## tetragonal KSbN2 (I-42d)
r²SCAN+rVV10 results
incompressibility: 69 GPa

## hexagonal Hf2Mn3Al (P6_3/mmc)
r²SCAN results
incompressibility: 97 GPa

## tetragonal CrNbN (P4/nmm)
r²SCAN results
incompressibility: 227 GPa

## monoclinic ordered CuTiTa0.8Nb0.2O5 (C2/m)
r²SCAN results
incompressibility: 105 GPa

## Mg2NbN3 (Cc)
r²SCAN results
incompressibility: 159 GPa

## orthorhombic ScOsO4 (P2_12_12)
r²SCAN results
incompressibility: 213 GPa

## NaLiS (P4/nmm)
r²SCAN+rVV10 results
incompressibility: 37 GPa

## rhombohedral ordered Mg0.125Hg0.875Te (R3m)
r²SCAN+rVV10 results
incompressibility: 42 GPa